DFT (r2SCAN) predicts that a neutral Si vacancy (site 5 of 5) in GeSi5 [P-6m2] (48-atom cell, Si-rich) (remark: doubtful: the cell, or its vacuum, may be too small for this result) has an E$_{f}$ of 2.93 eV.

DFT (PBEsol) predicts that a neutral vacancy on the N sublattice (next to 2 Ge and 2 Si) in Ge$_{2}$HfN$_{8}$Si$_{3}$ [C2/m] (56-atom cell, from the pure elements) has an E$_{f}$ of 3.26 eV.

DFT (r2SCAN) predicts that a neutral vacancy on the C sublattice (site 4 of 6) in C$_{6}$Hf$_{4}$NbTi [P3m1] (48-atom cell, from the pure elements) has an E$_{f}$ of 1.37 eV.

PET-OMAD-S (machine-learned potential) predicts that a neutral vacancy on the Ga sublattice in AsGaInSb [Pmn2$_{1}$] (32-atom cell, from the pure elements) has an E$_{f}$ of 2.20 eV.

DFT (r2SCAN) predicts that a neutral Y-on-La antisite in LaY3As4 [Cmmm] (32-atom cell, from the pure elements) has an E$_{f}$ of -0.06 eV.

DFT-LDA gives a neutral vacancy on the C sublattice (site 3 of 3) in CNZr$_{2}$ [P3m1] (36-atom cell, from the pure elements) (remark: doubtful: it includes the strain energy of another functional's geometry) an E$_{f}$ of 1.42 eV.

DFT (r2SCAN) gives a neutral P-on-Ga antisite (next to 4 P) in Ga6P4SbAs [C222] (48-atom cell, from the pure elements) an E$_{f}$ of 3.01 eV.

DFT (r2SCAN) predicts that neutral antisite Pt on the Rh sublattice in Ca$_{6}$PtRh [P$\bar{3}$1c] (32-atom cell, from the pure elements) has an E$_{f}$ of -1.32 eV.

r2SCAN+D3(BJ)-ATM predicts that a neutral vacancy on the O sublattice (site 2 of 3) in CaGa$_{4}$O$_{8}$Sr [Imm2] (28-atom cell, from the pure elements) has an E$_{f}$ of 4.02 eV.

DFT (PBEsol) gives a neutral vacancy on the O sublattice (next to 1 Hf, 1 Si and 1 Ti) in HfO$_{8}$Si$_{2}$Ti [Immm] (48-atom cell, from the pure elements) (remark: doubtful) an E$_{f}$ of 5.60 eV.

DFT (PBEsol) gives a neutral vacancy on the Pt sublattice in GaIn$_{8}$Pt$_{3}$ [Pm$\bar{3}$m] (24-atom cell, from the pure elements) an E$_{f}$ of 1.98 eV.

DFT (r2SCAN) gives a neutral vacancy on the Ba sublattice in Al$_{4}$Ba$_{2}$GaSi$_{3}$ [P$\bar{4}$m2] (30-atom cell, from the pure elements) an E$_{f}$ of 2.37 eV.

DFT (PBEsol) predicts that a neutral vacancy on the Mn sublattice (next to 3 Mn, 5 Ru and 6 V) in Mn$_{3}$Ru$_{3}$V$_{2}$ [R3m] (32-atom cell, from the pure elements) (remark: doubtful) has an E$_{f}$ of 1.80 eV.

DFT-LDA predicts that a neutral vacancy on the Pb sublattice (next to 5 Se and 1 Te) in Pb$_{5}$SSe$_{3}$Te [I4mm] (30-atom cell, from the pure elements) has an E$_{f}$ of 2.27 eV.

DFT (PBEsol) gives a neutral As vacancy in a sheet of AsSe2 (30-atom cell, Se-rich) (remark: doubtful) an E$_{f}$ of 1.77 eV.

DFT (r2SCAN) gives a neutral vacancy on the Ni sublattice in CoNiSi$_{2}$V$_{2}$ [R$\bar{3}$m] (24-atom cell, from the pure elements) an E$_{f}$ of 1.63 eV.

hybrid DFT (HSE06) gives a neutral vacancy on the Pb sublattice in O$_{3}$OsPb [I4$_{1}$/amd] (40-atom cell, from the pure elements) (remark: doubtful: it includes the strain energy of another functional's geometry) an E$_{f}$ of 0.80 eV.

r2SCAN+D3(BJ)-ATM predicts that a neutral O vacancy (site 3 of 4) in La4RhO7 [C2/m] (36-atom cell, from the pure elements) (remark: doubtful: it includes the strain energy of another functional's geometry) has an E$_{f}$ of 3.19 eV.

DFT (r2SCAN) predicts that a neutral vacancy on the vanadium sublattice in TaV$_{2}$W$_{3}$ [P4/mmm] (24-atom cell, from the pure elements) has an E$_{f}$ of 4.25 eV.

PET-OMat-S (machine-learned potential) gives a neutral Ba interstitial in AlBa$_{2}$ [I4/mmm] (27-atom cell, Al-rich) an E$_{f}$ of 2.57 eV.

DFT (r2SCAN) gives a neutral vacancy on the C sublattice (next to 6 V) in C$_{2}$Ga$_{2}$MnV$_{3}$ [P3m1] (32-atom cell, from the pure elements) an E$_{f}$ of 2.82 eV.

MACE-MPA-0 (machine-learned potential) predicts that neutral antisite Cd on the Te sublattice (site 1 of 5) in Cd$_{5}$MgSTe$_{5}$ [P3m1] (36-atom cell, from the pure elements) has an E$_{f}$ of 2.31 eV.

hybrid DFT (HSE06) gives a neutral Rh-on-Ir antisite in Ir4Rh5 [I4/mmm] (27-atom cell, Rh-rich) (remark: doubtful: it includes the strain energy of another functional's geometry) an E$_{f}$ of -0.03 eV.

DFT (PBEsol) gives neutral antisite As on the Sb sublattice (site 3 of 4) in AsGa$_{8}$Sb$_{7}$ [Amm2] (32-atom cell, from the pure elements) an E$_{f}$ of -0.26 eV.

PET-OMat-S+D3(BJ) (machine-learned potential) predicts that neutral antisite Sn on the Si sublattice (4-fold site) in GeN$_{8}$Si$_{2}$Sn$_{3}$ [R3m] (28-atom cell, from the pure elements) has an E$_{f}$ of 2.09 eV.

DFT (r2SCAN) predicts that a neutral Ga interstitial in Al$_{3}$As$_{6}$BGa$_{2}$ [Cm] (72-atom cell, from the pure elements) has an E$_{f}$ of 1.49 eV.

DFT (r2SCAN) predicts that neutral antisite As on the P sublattice (site 3 of 4) in Al$_{2}$AsP [R3m] (48-atom cell, from the pure elements) has an E$_{f}$ of 0.21 eV.

DFT (PBEsol) predicts that a neutral Bi-on-Pd antisite (11-fold site) in Pd5BiAs [P4/mmm] (28-atom cell, from the pure elements) has an E$_{f}$ of 2.02 eV.

DFT (PBEsol) predicts that a neutral Cu vacancy (site 1 of 4) in Au5Cu7 [C2/m] (36-atom cell, Cu-rich) has an E$_{f}$ of 0.83 eV.

PET-OMat-S (machine-learned potential) gives a neutral vacancy on the Co sublattice (next to 3 Co and 7 Zn) in CaCo$_{5}$Zn$_{7}$ [C2] (26-atom cell, from the pure elements) an E$_{f}$ of 1.11 eV.

PET-OMat-S (machine-learned potential) predicts that a neutral vacancy on the Co sublattice in Co$_{2}$FeGa$_{4}$ [I4/mmm] (28-atom cell, from the pure elements) has an E$_{f}$ of 0.10 eV.

hybrid DFT (HSE06) predicts that a neutral vacancy on the Pb sublattice (site 3 of 4) in Pb$_{7}$SeTe$_{6}$ [I4/mmm] (28-atom cell, from the pure elements) (remark: doubtful: it includes the strain energy of another functional's geometry) has an E$_{f}$ of 1.72 eV.